compound & system & method & remark & result \\
\hline
the gas-phase reaction TaBr5 → TaBr4 + Br & - & a collision-limit estimate on r2SCAN-D4//PBE0-D3(BJ) with Lindemann falloff & not checked against measurements & lg(k_upper / s⁻¹) at 300 °C, 100 Pa of N2 -8.8 \\
fluorinated α-Al2O3(0001), with 15.3 bridging F per nm², after replacing 2.9 O per nm² by 2 F each & reaction O(surface) + F2(g) → 2 F(surface) + 1/2 O2(g), 1.37 nm² cell & RPBE//r2SCAN+rVV10 & not checked against measurements; a rebuilt layer, which a real surface needn't reach & average reaction energy from zero to this coverage -3.51 eV \\